MnO3H3 in Cc; r²SCAN+U+rVV10; highest magnetic moment on any atom: 3.40 Bohr magnetons; volume magnetization μ_0M: 0.90 T